Within HSE06 hybrid DFT, O incorporated on the As sublattice in cubic boron arsenide in F$\bar{4}$3m is found to have a distance between O and its nearest neighbor B in the +1 charge state of 1.47 Å, a magnitude of the O displacement from its lattice site for defect charge +1 of 0.57 Å, a distance between O and its nearest neighbor B in the 0 charge state of 1.44 Å, a magnitude of the O displacement from its lattice site for defect charge 0 of 0.64 Å, a distance between O and its nearest neighbor B in the -1 charge state of 1.41 Å and a magnitude of the O displacement from its lattice site for defect charge -1 of 0.77 Å.